First-principles data

aqueous-phase Ge–O hydrolysis of Ge(OH)₃-OSiH₃, a cluster mimicking the oxide on SiGe, with H₃O⁺ as the acid, 1 M etchant, 2 more waters treated explicitly, associative channel | ωB97M-V/C-PCM//B3LYP-D4 (remark: this method missed its lab check; probably too high, as the hydronium must stay beside the bond) | relative Gibbs energy of the pre-reactive complex (25 °C, separated reactants as zero) 30.1 kJ mol⁻¹ | free energy of intermediate 1 (adduct) at 25 °C with respect to the separated reactants 41.4 kJ mol⁻¹ | ΔG‡(TS2, H transfer) measured from the separated reactants at 25 °C 51.1 kJ mol⁻¹ | second-intermediate free energy referenced to the free reactants (adduct, 25 °C) 39.5 kJ mol⁻¹ | Gibbs free energy of TS3 (Ge-O bond cleavage and H transfer) relative to the separated reactants at 25 °C 48.0 kJ mol⁻¹ | G(product complex) − G(separated reactants) at 25 °C 47.4 kJ mol⁻¹